Within r²SCAN (VASP), Cu interstitial at the (111) coherent twin boundary in BAs in F-43m, cubic (rotation twin, charge state +1, relative to its most stable bulk site on the lower-energy side of the polar boundary) (remark: not checked against measurements; uncertain by about 0.005 eV from the potential step across the fault) is found to have a defect site energy at a distance of 0.6 Å from the central plane of the fault in the anion-face direction (coordination: 3 B) of 0.142 eV, a site energy at 2.5 Å from the fault center toward the cation face, next to 4 B of 0.004 eV, a relative energy of the site coordinated by 4 As and 6 B atoms, 2.5 Å from the fault centre towards the anion-terminated face of 1.136 eV, an E_site (3.1 Å from the fault midplane toward the cation face, neighbors: 4 As + 6 B) of 1.140 eV, a defect site energy at a distance of 3.1 Å from the central plane of the fault in the anion-face direction (coordination: 4 B) of -0.008 eV and a site energy at 5.2 Å from the fault center toward the cation face, next to 4 B of 0.030 eV.

Within r²SCAN (VASP), O on Si's site at the triple Shockley stacking fault (5,3) on (0001) in SiC in P63mc (4H polytype, Zhdanov numbers counted towards the Si face, charge 0, relative to its hexagonal site in the bulk) (remark: not checked against measurements) is found to have a relative energy of the site in a cubic-stacked layer 0.9 Å from the fault centre towards the anion-terminated face of 0.003 eV, an E_site at d = 1.6 Å from the fault center (cation-face side, hexagonal layer) of -0.009 eV, a relative energy of the site in a cubic-stacked layer 3.5 Å from the fault centre towards the anion-terminated face of 0.006 eV, a site energy at 4.1 Å from the fault center toward the cation face (cubic stacking) of 0.000 eV and a relative energy of the site in a cubic-stacked layer 13.5 Å from the fault centre towards the anion-terminated face of 0.024 eV.